Calculated properties

According to B2GP-PLYP-D3(BJ)//ωB97X-D3(BJ), the gas-phase dissociative ionization e⁻ + ZnCl(OEt) → ZnCl + OEt⁺ (rearranged) + 2 e⁻ (remark: not checked against measurements) has an E_th (thermochemical, 0 K) of 9.81 eV.

According to r2SCAN-D4//ωB97X-D3(BJ), the gas-phase dissociative electron attachment e⁻ + MgH(NMe2) → MgH + NMe2⁻ (remark: not checked against measurements) has an E_th (thermochemical, 0 K) of 2.22 eV.

At the r2SCAN-D4//ωB97X-D3(BJ) level, the gas-phase dissociative ionization e⁻ + AsH2(OEt) → AsH2 + OEt⁺ (rearranged) + 2 e⁻ (remark: not checked against measurements) shows an E_th (thermochemical, 0 K) of 9.03 eV.

According to r2SCAN-D4//ωB97X-D3(BJ), the gas-phase ion-pair formation e⁻ + WOF4(AsH3) → WOF3(AsH3)⁺ + F⁻ + e⁻ (remark: not checked against measurements) has an E_th (thermochemical, 0 K) of 9.41 eV.

At the ωB97M-V//ωB97X-D3(BJ) level, the gas-phase dissociative ionization e⁻ + Zr(CH2Ph)Cl3 → ZrCl3⁺ + CH2Ph + 2 e⁻ (remark: not checked against measurements) shows an E_th (thermochemical, 0 K) of 10.59 eV.

At the r2SCAN-D4//ωB97X-D3(BJ) level, the gas-phase dissociative electron attachment e⁻ + SeCl(NMe2) → SeCl + NMe2⁻ (remark: not checked against measurements) shows an E_th (thermochemical, 0 K) of 1.78 eV.

According to PBE0-D3(BJ)//ωB97X-D3(BJ), e + TaH2Cl2 → H + TaHCl2+ + 2e (dissociative ionization, gas phase) (remark: not checked against measurements) has an E_th (thermochemical, 0 K) of 10.69 eV.

According to ωB97M-V//ωB97X-D3(BJ), the gas-phase dissociative electron attachment e⁻ + AlH2(NEtMe2) → AlH(NEtMe2)⁻ (as loosely held pieces) + H (remark: not checked against measurements) has an E_th (thermochemical, 0 K) of 2.80 eV.

At the PBE0-D3(BJ)//ωB97X-D3(BJ) level, the gas-phase dissociative electron attachment e⁻ + Rh(EtCp)(cod) → Rh(cod) + EtCp⁻ (cod: 1,5-cyclooctadiene) (remark: not checked against measurements) shows an E_th (thermochemical, 0 K) of 2.26 eV.

According to CCSD(T)//ωB97X-D3(BJ), the gas-phase dissociative electron attachment e⁻ + SiH2(OtBu) → SiH(OtBu) + H⁻ (remark: not checked against measurements) has an E_th (thermochemical, 0 K) of 1.58 eV.

At the ωB97M-V//ωB97X-D3(BJ) level, the gas-phase dissociative electron attachment e⁻ + AlMe3(AsH3) → AlMe3⁻ + AsH3 (remark: not checked against measurements) shows an E_th (thermochemical, 0 K) of 0.49 eV.

According to r2SCAN-D4//ωB97X-D3(BJ), the electron-impact fragmentation of PFCl2 gas into the cation PCl2⁺ and the atomic anion F⁻ (remark: not checked against measurements) has an E_th (thermochemical, 0 K) of 10.31 eV.

At the PBE0-D3(BJ)//ωB97X-D3(BJ) level, the gas-phase dissociative ionization e⁻ + CH2NMe2 → MeN=CH2⁺ + CH3 + 2 e⁻ (parent molecule: dimethylaminomethyl radical) (remark: not checked against measurements) shows an E_th (thermochemical, 0 K) of 9.83 eV.

At the PBE0-D3(BJ)//ωB97X-D3(BJ) level, the gas-phase dissociative ionization e⁻ + i-C3F7CN → CF3CFCN⁺ + CF3 + 2 e⁻ (parent molecule: heptafluoroisobutyronitrile) shows an E_th (thermochemical, 0 K) of 13.44 eV.

According to CCSD(T)//ωB97X-D3(BJ), the dissociative attachment process e + TiF2Cl → F + TiFCl⁻ in the gas phase (remark: not checked against measurements; a ground state's spin is unsure) has an E_th (thermochemical, 0 K) of 5.15 eV.

At the PBE0-D3(BJ)//ωB97X-D3(BJ) level, dissociative electron attachment to gas-phase WCl producing W⁻ and Cl (remark: not checked against measurements) shows an E_th (thermochemical, 0 K) of 3.42 eV.

At the CCSD(T)//ωB97X-D3(BJ) level, e + TaHCl → H + TaCl+ + 2e (dissociative ionization, gas phase) (remark: not checked against measurements; a ground state's spin is unsure) shows an E_th (thermochemical, 0 K) of 10.34 eV.

At the r2SCAN-D4//ωB97X-D3(BJ) level, the gas-phase dissociative ionization e⁻ + InCp → In⁺ + Cp + 2 e⁻ (remark: not checked against measurements) shows an E_th (thermochemical, 0 K) of 9.03 eV.

According to r2SCAN-D4//ωB97X-D3(BJ), the gas-phase ion-pair formation e⁻ + MoO(OMe) → Mo(OMe)⁺ + O⁻ + e⁻ (remark: not checked against measurements) has an E_th (thermochemical, 0 K) of 12.47 eV.

According to CCSD(T)//ωB97X-D3(BJ), the gas-phase dissociative electron attachment e⁻ + SiF(OMe) → SiF⁻ + OCH3 (remark: not checked against measurements) has an E_th (thermochemical, 0 K) of 4.19 eV.

According to B2GP-PLYP-D3(BJ)//ωB97X-D3(BJ), the gas-phase ion-pair formation e⁻ + AlEtCl2 → AlEtCl⁺ + Cl⁻ + e⁻ (remark: not checked against measurements) has an E_th (thermochemical, 0 K) of 8.34 eV.

According to CCSD(T)//ωB97X-D3(BJ), ion-pair dissociation of gaseous RhO into Rh⁺ and O⁻ by electron impact (remark: not checked against measurements; some of this molecule's thresholds have a large triples correction; an atom's spin-orbit lowering may be too small) has an E_th (thermochemical, 0 K) of 10.16 eV.

At the ωB97M-V//ωB97X-D3(BJ) level, the gas-phase ion-pair formation e⁻ + WCp(CO)2 → W(CO)2⁺ + Cp⁻ + e⁻ (remark: not checked against measurements; a ground state's spin is unsure) shows an E_th (thermochemical, 0 K) of 10.36 eV.

At the B2GP-PLYP-D3(BJ)//ωB97X-D3(BJ) level, the electron-impact fragmentation of BiOF gas into the cation BiO⁺ and the atomic anion F⁻ (remark: not checked against measurements) shows an E_th (thermochemical, 0 K) of 8.55 eV.